* trigonal Zn₂InN in P3m1: r²SCAN formation energy per atom 0.20 eV/atom
* orthorhombic CaMgC in Pnma: r2SCAN+rVV10 formation energy per atom 0.19 eV/atom
* trigonal ScCoNi₃As₄ in P3m1: r2SCAN+rVV10 formation energy per atom -0.45 eV/atom
* CuNi3O6 in Cmmm: r²SCAN formation energy per atom -0.94 eV/atom